Calculated properties

We ran SG4 on a Zr_Nb center in hexagonal Nb3S4 (space group P63/m, No. 176) (on 1 of 12 sublattice sites) (remark: doubtful: it includes the strain energy of another functional's geometry) and found that its substitution energy is -0.87 eV.